First-principles data

| Formula | Space group | Functional | Result |
|---|---|---|---|
| TbMoB4 | Pbam | r²SCAN | ⟨V_Bader⟩(Tb) 14.2 Å3; ⟨V_Bader⟩(Mo) 13.2 Å3; ⟨V_Bader⟩(B) 9.1 Å3 |
| BaSrTi₂OSe₂F₂ | I4mm, No. 107 | r²SCAN | ⟨V_Bader⟩(Ba) 23.9 Å3; ⟨V_Bader⟩(Sr) 17.4 Å3; ⟨V_Bader⟩(Ti) 11.0 Å3; ⟨V_Bader⟩(O) 13.2 Å3; ⟨V_Bader⟩(Se) 31.0 Å3; ⟨V_Bader⟩(F) 14.4 Å3 |
| UOBr₂ | Cm, No. 8 | r2SCAN+rVV10 | ⟨V_Bader⟩(U) 17.7 Å3; ⟨V_Bader⟩(O) 11.3 Å3; ⟨V_Bader⟩(Br) 32.9 Å3 |
| B2 MgAg | Pm-3m, No. 221 | r²SCAN | ⟨V_Bader⟩(Mg) 6.3 Å3; ⟨V_Bader⟩(Ag) 29.8 Å3 |